AgAuCd4Ga2O8 (space group C2) was studied in r²SCAN, where its average distance between Ag and its 4 nearest neighbours equals 2.340 Å and its average distance between Au and its 4 nearest neighbours equals 2.363 Å. Within GGA-PBEsol, Ag2HgSnS3Te (space group Cm) is found to have an average distance between Ag and its 4 nearest neighbours of 2.563 Å. CuAgSb2S4 (space group Pmn21) was studied in HSE, where its average distance between Ag and its 4 nearest neighbours equals 2.562 Å.